DFT results

When a (11-20)-oriented RuAg surface in P-6m2 (5.4 Å film) is calculated with PBEsol, the near-Fermi-level density of states (DOS, window half-width ≈ 0.2 eV) is 1.189 states/eV per atom. We ran PBE on the point defect Pb(Ge) in Pd2CaGe2 in I4/mmm (1 in 10) and found that its near-Fermi-level density of states (DOS, window half-width ≈ 0.4 eV) is 0.460 states/eV per atom. We ran r²SCAN on the point defect Sb(Si) (site 3 of 5) in PbSi5C6 in P3m1 (1 in 15) and found that its computed E_LUMO − E_HOMO is 0.000 eV. When a two-dimensional crystal of Ge2SSe is calculated with GLLB-SC (remark: doubtful: the k-points may have missed a band edge, or a crossing of bands), the computed bandgap energy is 1.84 eV.